Computed values

compound  symmetry  case  theory  remark  result
a-In–Ga–Zn–O with cation ratio In:Ga:Zn = 5:1:3  -  Zn atom (bonded to 5 O; to 4 O without the defect; 2.77 Å from the defect) at interstitial H (charge -1; as a hydroxyl; nearest metals Ga at 2.3 Å, Zn at 2.4 Å, In at 2.7 Å, Zn at 2.8 Å and In at 2.9 Å)  HSE06 on r2SCAN geometries  such values missed their lab check; a learned potential made the glass; it may ionize in a larger cell; metals trap two of the electrons, and in HSE06 such forms are almost never as stable as charge +1; includes a lasting rearrangement of the glass  electric quadrupole interaction constant C_Q(⁶⁷Zn) 27.9 MHz
grain-boundary diffusion of H in the Σ9 (221)[1-10] symmetric tilt boundary of bcc Mo  -  -  PBEsol  the same calculation in r2SCAN missed its lab check  activation energy for diffusion along [1-10] (including any defect formation energy) 0.54 eV; activation energy for diffusion along [11-4] (including any defect formation energy) 0.77 eV; activation energy in the easiest direction minus the bulk value 0.38 eV; activation energy of the triple product sδD_gb minus that of bulk diffusion (easiest direction) -0.55 eV
amorphous oxide of In and Zn in the atomic ratio 1:2  -  O atom (bonded to 3 In and 1 Zn; 3.46 Å from the defect) at an O vacancy (charge +2; the missing O was bonded to 2 In and 2 Zn; nearest metals Zn at 2.3 Å, Zn at 2.3 Å, In at 2.7 Å, In at 3.0 Å and Zn at 3.0 Å)  r2SCAN  such values missed their lab check; a learned potential made the glass  NQCC C_Q for ¹⁷O 1.68 MHz; η (EFG) 0.51
CCH2CH2CHCHCHCH2CH ring adsorbed on Ir(100)  -  -  RPBE//rev-vdW-DF2  the same calculation in rev-vdW-DF2 missed its lab check  formation energy relative to CH4(g) and H2(g) 8.84 eV
Ga vacancy (V_Ga) near the heterojunction of pseudomorphic Al0.5Ga0.5N with GaN(0001)  -  6.2 Å into the GaN from interface 1 (Ga-face (0001) GaN against Al0.5Ga0.5N), site bonded to 4 N  r2SCAN  one site in one model; shallow levels aren't counted; the defect moves or rebonds away from this site  preferred charge state in the p-type limit (Fermi level at the GaN VBM) 3 e; q (EF at GaN CBM) -3 e
SiO2-on-silicon system with (111) substrate orientation  -  Si atom (bonded to 4 Si at 2.33 to 2.37 Å; 3.3 Å from the defect's centre; 7.0 Å into the Si from the interface) at interstitial H (charge +1; 9.0 Å into the Si from the interface) in a stack  HSE06 ΔSCF  atoms' shifts narrowly missed their lab check; one small model of the interface; the frozen core made Si's shifts 12% too large in test molecules  BE(Si 2p) − mean BE(Si 2p inside defect-free Si) 0.49 eV
F on O's site in amorphous Ga-Zn oxide (Ga:Zn = 1:2)  -  at an O site originally bonded to Ga at 1.85 Å, Zn at 2.01 Å, Zn at 2.01 Å, Zn at 2.10 Å  r2SCAN  a learned potential made the glass; not checked against measurements; one site in one model; may include the glass's own relaxation  transition level ε(1−/1+) measured down from the CBM -0.27 eV
Si(110) slab with H atoms on the remaining surface sites  -  band of the rock of SiH3 bonded to Ge (mixed with the rock of SiH3 bonded to Si; 2 modes per cell) at the reacting site after the step Si2H6(g) → SiH3* + SiH3* (at two bonded surface atoms (bare Si and bare Ge)), A_cell = 1.3 nm²  r2SCAN+rVV10  the product may have lower forms  harmonic wavenumber of the lowest mode in the band 507 cm^-1; ω_harm (highest mode of the band) 520 cm^-1
tetragonal (P42/nmc) Hf0.5Zr0.5O2 with S on 1.56% of the anion sites  -  no applied stress, one SQS realization with cell contents Hf16Zr16O63S  PBEsol  not checked against measurements; the tetragonal cell is distorted, and is tetragonal only on average; the atoms moved further after the cell was relaxed, which leaves some stress  average ion-clamped dielectric constant ε∞ 5.40
amorphous In-Ga-Zn oxide (In:Ga:Zn = 5:1:6)  -  O atom (bonded to 1 In, 1 Ga and 2 Zn; 2.94 Å from the defect) at interstitial H (charge +1; as a hydroxyl; nearest metals Zn at 2.4 Å, Zn at 2.4 Å, In at 2.6 Å, Ga at 2.7 Å and In at 2.9 Å)  HSE06 on r2SCAN geometries  such values missed their lab check; a learned potential made the glass; the sign means little, as η is near 1  NQCC C_Q for ¹⁷O 1.70 MHz
rutile SnO2  P42/mnm  Rh on Sn's site, charge 0, spin 1/2, about D2h symmetry, nucleus: Sn with 6 O at 2.05 to 2.10 Å, 3.7 Å from the atom with the most spin, mean of 4 alike  PBEsol on HSE06 geometries  -  Voronoi atomic spin population ρ 0.000 electrons
monoclinic Ga2O3  -  defect pair of a substitutional Ge impurity at the Ga site and a substitutional Ca impurity at the Ga site (GeGa–CaGa), charge +1, spin 1/2, on the Ga site with 4 O at a mean 1.84 Å and the Ga site with 6 O at a mean 2.00 Å, about C1 symmetry, nucleus: Ga with 6 O at 1.93 to 2.07 Å, 2.07 Å from the atom with the most spin  r2SCAN on HSE06 geometries  the isotropic part lacks core polarization; in a test radical the isotropic part was over 25% off the all-electron value  ⁶⁹Ga isotropic hyperfine coupling -44.3 MHz; Ga-69 dipolar hyperfine constant A_dip (A∥ = A_iso + 2A_dip) -0.59 MHz